First-principles data

oxygen-deficient Al-doped rutile TiO$_2$ (2 Ti-site Al and 1 O vacancy in 8 f.u.), lowest-energy arrangement identified, coherent (001) epitaxial film on RuO$_2$, Cm, a ≤ b in the ideal rutile setting, single-domain constant-strain response at 0 K
functional: LDA
remark: the same calculation in r2SCAN+rVV10 missed its lab check; r2SCAN+rVV10 missed a lab check of how strain shifts anatase's soft mode; undoped rutile TiO2 comes out much too soft
polarization induced by 1 MV/cm (normal to the film, in the softer sense): 5.64 μC/cm²
energy density stored at 1 MV/cm (normal to the film, in the softer sense): 2.83 J/cm³

initially bare Si(100), with buckled dimers (p(2×2)), after adsorbing 6.8 HBr per nm², 1.18 nm² cell
functional: r2SCAN+rVV10
remark: a rebuilt layer, which a real surface needn't reach; this method missed its lab check on level shifts
highest occupied level of the slab (relative to vacuum): -6.02 eV
lowest unoccupied level of the slab (relative to vacuum): -4.44 eV

hydroxylated monoclinic HfO$_2$(-111) surface (2.3 terminal OH/nm², 2.3 bridging OH/nm²), Zr atom (in Cl3Zr; bonded to 3 Cl, and to 3 O of the surface) of reacted ZrCl4 (split into Cl3Zr (on Hf and O) and Cl (on Hf)), surface coverage 0.76 nm⁻²
functional: PBEsol ΔSCF on r2SCAN+rVV10 geometries
remark: not checked against measurements; other products may be lower; less sure for a transition metal in a compound
core-level Zr 3d5/2 binding-energy shift (relative to Zr bonded to 4 Cl in gaseous ZrCl4): -2.17 eV

cyclo-CH(SiI$_3$)CHCHCHCH adsorption structure on CoSi(100) with Co/Si surface termination
functional: detailed balance with unit sticking on optB88-vdW//rev-vdW-DF2
remark: the same calculation in rev-vdW-DF2 missed its lab check on binding energies
log10 of the desorption rate constant in s⁻¹ (200 °C): -4.4
log10 of the desorption rate constant in s⁻¹ (300 °C): -0.3
log10 of the desorption rate constant in s⁻¹ (400 °C): 2.6

clean β-Ga$_2$O$_3$(010) slab, C atom (in C2H6N; bonded to 3 H and N; one of 2 alike) of the adsorbed product of the step SiMe3(NMe2) → SiMe3* + NMe2*, surface coverage 0.73 nm⁻²
functional: PBEsol ΔSCF on r2SCAN+rVV10 geometries
remark: not checked against measurements; the surface is metastable, as it has a lower form; the product may have lower forms
core-level C 1s binding-energy shift (relative to C bonded to 3 H and N in gaseous SiMe3(NMe2)): -0.09 eV

reaction Ru(cyclo[C(CHCH3)CHCHCHCH])* → Ru* + cyclo[C(CHCH3)CHCHCHCH]* on Al-terminated RuAl(100) precovered with 7.4 Al per nm², supercell area of 1.07 nm²
functional: optB88-vdW//rev-vdW-DF2
remark: the same calculation in rev-vdW-DF2 missed its lab check on clean surfaces' barriers; a lower path, on which other bonds change too, may exist; only an estimate, as no saddle converged
activation barrier from the adsorbed reactant: 1.92 eV

amorphous In-Ga-Zn oxide (In:Ga:Zn = 1:3:2), O atom (bonded to 1 In and 2 Ga at 1.89 to 2.16 Å), defect-free, quenched sample 1
functional: HSE06 on r2SCAN geometries
remark: such values missed their lab check; a learned potential made the glass
quadrupole coupling C_Q of ¹⁷O: 4.73 MHz

gas-phase reaction Ga(allyl)Cl2 → GaCl2 + allyl
functional: a collision-limit estimate on PBE0-D3(BJ)
remark: not checked against measurements
log10 of an upper bound on the high-pressure rate constant in s⁻¹ (200 °C): -7.2
log10 of an upper bound on the high-pressure rate constant in s⁻¹ (300 °C): -2.7
log10 of an upper bound on the high-pressure rate constant in s⁻¹ (400 °C): 0.4

intermediate of the gas-phase ligand exchange TiCpCl3 + Al(CH3)3 → Ti(CH3)CpCl2 + Al(CH3)2Cl, singlet state, after bond formation but before bond cleavage
functional: ωB97M-V//ωB97X-D3(BJ)
remark: not checked against measurements
enthalpy at 298 K relative to the separated reactants: -4.1 kJ/mol

O vacancy near the a-HfO$_2$/monolayer-MoS$_2$ interface, 3.1 Å into the amorphous HfO2 from interface 1, total charge +1, reaction: H in the O vacancy → the vacancy + H on a nearby anion
functional: HISS
remark: one path at one site in one model; the products have a lower arrangement; not checked against measurements
reverse barrier: 0.57 eV
reaction energy (final less initial state): 2.07 eV

the reaction Ta(N(CH3)2)* → Ta(CH3NCH2)* + H* on N-terminated ε-TaN(10-11)
functional: rev-vdW-DF2
remark: this method puts whole depositions too far uphill
reaction energy (each species adsorbed separately): -1.08 eV

a single Co adatom on one layer of pseudomorphic Ag on Ru(0001)
functional: GGA-PBEsol
remark: the same calculation in r2SCAN+rVV10 missed its lab check on metal adatoms; the added element's arrangement is assumed
adsorption energy from the free atom (negative if bound): -2.850 eV

unimolecular decomposition of HfCl$_2$(NH$_3$)(g) to HfCl(NH$_3$)(g) and Cl(g)
functional: CCSD(T)//ωB97X-D3(BJ)
remark: not checked against measurements
bond dissociation energy at 0 K: 4.87 eV

vacancy-compensated Ga-doped ZrO$_2$ (monoclinic, P21/c) with 12.5% Ga on cation sites and 3.12% vacancies on O sites, in-plane cell vectors of the polar phase's (001) plane scaled by -2% biaxial strain, own orientation of lowest energy, one special quasi-random Zr$_{28}$Ga$_4$O$_{62}$ cell
functional: LDA
remark: not checked against measurements
shortest edge of the pseudocubic cell: 4.902 Å
middle edge of the pseudocubic cell: 5.087 Å
longest edge of the pseudocubic cell: 5.270 Å

SrTiO$_3$ in Pm-3m, cubic perovskite structure, in tension along [100], other stresses relaxed
functional: GGA-PBEsol
remark: in r2SCAN the structure is unstable, or nearly so, even before it's strained
true tensile stress (at 15% tensile strain): 22.4 GPa
true tensile stress (at 17.5% tensile strain): 23.4 GPa
true tensile stress (at 20% tensile strain): 24.0 GPa
true tensile stress (at 22.5% tensile strain): 24.2 GPa
true tensile stress (at 25% tensile strain): 24.1 GPa
true tensile stress (at 27.5% tensile strain): 23.9 GPa

amorphous In-Ga mixed oxide with a molar In-to-Ga ratio of 1:1, Ga atom (bonded to 5 O; 3.97 Å from the defect) at an O vacancy (charge 0; the missing O was bonded to 1 In and 2 Ga; nearest metals Ga at 1.7 Å, Ga at 1.7 Å, In at 2.5 Å, In at 2.9 Å and Ga at 3.2 Å)
functional: LAK on r2SCAN geometries
remark: such values missed their lab check; a learned potential made the glass
quadrupole coupling C_Q of ⁷¹Ga: -22.7 MHz

SiH$_3$I(ads) → SiH$_2$I(ads) + H(ads) on ZrSi$_2$(021)
functional: non-spin-polarized r2SCAN+rVV10//rev-vdW-DF2
remark: the same calculation in rev-vdW-DF2 missed its lab check; these minima needn't be the lowest
forward barrier from the local minimum just before the transition state: 0.171 eV
reverse barrier from the local minimum just after the transition state: 0.928 eV

second saddle point along the reaction path for In–N bond rupture by HF in water-solvated In(OH)$_2$(H$_2$O)-NHIn(OH)$_2$(H$_2$O) (cluster model for InN), 3 further explicit waters, etchant at 1 mol/L, a path on which the metal first binds the new group; at this point: In-N breaks and H transfer
functional: B3LYP-D4/C-PCM
In-N distance (bond to the leaving group): 2.940 Å
magnitude of the imaginary frequency: 161 cm-1

SiO$_2$(101) surface in the α-cristobalite phase with a silanol number of 4.9 OH/nm² (single silanols), etch step (*O)SiF3 + H2O(g) → *OH + SiF3(OH)(g) (H2O breaking the last Si-O back bond), cell area 1.63 nm²
functional: r2SCAN+rVV10
remark: not checked against measurements
adsorption energy before reaction (negative if bound): -0.60 eV
reaction energy (from the separated reactants to the separated products): 0.36 eV
reaction energy (from the separated reactants to the adsorbed products, before desorption): -0.35 eV
desorption energy of the gaseous product: 0.71 eV

SiHN(C(CH$_3$)(NCH(CH$_3$)$_2$))(CH(CH$_3$)$_2$)* on Co/Si-terminated CoSi$_2$(110)
functional: rev-vdW-DF2
net Bader charge on the adsorbate: -0.89 e
work function change on adsorption (one adsorbate per 1.62 nm²): -0.89 eV
highest harmonic wavenumber of the adsorbate: 3032 cm-1

TiSi$_2$ in Fddd, point defect $\mathrm{V_{Ti}}$, a < b < c
functional: RPBE + dilute-defect thermodynamics
remark: not checked against measurements
effective formation energy at low temperature (stoichiometric crystal): 2.26 eV

the gas-phase ion-pair formation e⁻ + Ir(CO)3 → Ir(CO)2⁻ + CO⁺ + e⁻
functional: r2SCAN-D4//ωB97X-D3(BJ)
remark: not checked against measurements
thermochemical threshold energy at 0 K: 13.39 eV

wurtzite ZnO, $\mathrm{N_{O}}$–$\mathrm{Li_{i}}$ complex, q = 0
functional: r²SCAN
Bader charge of Zn (mean over 3 atoms 2.0 Å from the defect's centre): 1.18 e
Bader charge of O (mean over 2 atoms 2.4 Å from the defect's centre): -1.32 e
Bader charge of O (mean over 2 atoms 2.8 Å from the defect's centre): -1.28 e
Bader charge of Zn (one atom 2.9 Å from the defect's centre): 1.21 e
Bader charge of Zn (mean over 3 atoms 3.1 Å from the defect's centre): 1.24 e
Bader charge of O (one atom 3.4 Å from the defect's centre): -1.27 e

vapor-phase conversion of NbF$_5$ and Zn(C$_2$H$_5$)$_2$ into Nb(C$_2$H$_5$)F$_4$ and Zn(C$_2$H$_5$)F by exchange of ligands
functional: collision-limit rate theory on PW6B95-D3(BJ)//ωB97X-D3(BJ)
remark: not checked against measurements; no saddle was found, and the real rate may be far lower
log10 of an upper bound on the rate constant in cm³ molecule⁻¹ s⁻¹ (100 °C, high-pressure limit): -13.1
log10 of an upper bound on the rate constant in cm³ molecule⁻¹ s⁻¹ (200 °C, high-pressure limit): -12.2
log10 of an upper bound on the rate constant in cm³ molecule⁻¹ s⁻¹ (300 °C, high-pressure limit): -11.6
log10 of an upper bound on the rate constant in cm³ molecule⁻¹ s⁻¹ (400 °C, high-pressure limit): -11.2

theta-Al2O3 in C2/m, N on O's site, charge 0, spin 1/2, on the O site with 3 Al at a mean 1.79 Å, about Cs symmetry, nucleus: O with 3 Al at 1.75 to 1.88 Å, 2.76 Å from the atom with the most spin, mean of 2 alike
functional: PBEsol on HSE06 geometries
isotropic ¹⁷O hyperfine coupling a: -0.88 MHz
axial ¹⁷O hyperfine coupling b (A∥ = a + 2b): -3.12 MHz
quadrupole coupling eQVzz/h of ¹⁷O: 2.69 MHz
net spin on the atom (in its Voronoi cell): 0.017 electrons

the reaction CH2CO* → CH2* + CO* on Ir(111)
functional: RPBE//rev-vdW-DF2
remark: not checked against measurements
reaction energy (each species adsorbed separately): -1.05 eV

polar o-Hf$_{0.5}$Zr$_{0.5}$O$_2$ with 6.25% of the cations replaced by Ga and 1.56% of the O sites left vacant as compensation, (111) film, 0% biaxial strain, one Hf$_{15}$Zr$_{15}$Ga$_2$O$_{63}$ SQS, lowest-barrier unconstrained switching path found, 32 f.u.
functional: HSE06 on r2SCAN+rVV10 geometries
remark: not checked against measurements
switching barrier: 25.5 meV per formula unit

[MoCl$_3$(OH)$_2$(H$_2$O)]⁻ in aqueous solution, octahedral, S = 1
functional: B3LYP-D4/C-PCM with no outer waters
O-H bond length of the most positive H: 0.972 Å
zero-point energy: 143.9 kJ/mol
coordination number of Mo: 6

germanium-doped ZrO$_2$ in the polar Pca2_1 phase, Ge on 6.25% of cation sites, in-plane cell vectors of the polar phase's (111) plane scaled by +2% biaxial strain, own orientation of lowest energy, one special quasi-random Zr$_{30}$Ge$_2$O$_{64}$ cell
functional: r²SCAN
remark: not checked against measurements; the best-oriented polar phase is strongly distorted
shortest edge of the pseudocubic cell: 5.087 Å
middle edge of the pseudocubic cell: 5.100 Å
longest edge of the pseudocubic cell: 5.366 Å

ThCr2Si2-type YIr$_2$Si$_2$, orientation-averaged, single crystal, diffuse surface scattering (p = 0)
functional: RPBE + a Boltzmann size-effect model
remark: not checked against measurements; its bulk resistivity comes from a calculation that missed its lab check
thin-film resistivity at 295 K (5 nm thick): 41.4 μΩ cm
thin-film resistivity at 295 K (10 nm thick): 32.0 μΩ cm
thin-film resistivity at 295 K (20 nm thick): 27.0 μΩ cm
thin-film resistivity at 295 K (50 nm thick): 24.0 μΩ cm

Ge(100)-(2×1), with one H on each dimer atom, band of the Ge-H stretch of GeH bonded to three Ge (one mode per cell) at the reacting site before the step Ge-H* + HfCl4 → Ge-Cl* + HfHCl3, 1.3 nm² cell
functional: rev-vdW-DF2
remark: not checked against measurements
infrared intensity (per cell, field normal to the surface): 24 km/mol

TiN in Fm-3m, Zn on Ti's site
functional: RPBE on r2SCAN geometries
remark: not checked against measurements
solution energy (against bulk Zn and bulk Ti): 3.89 eV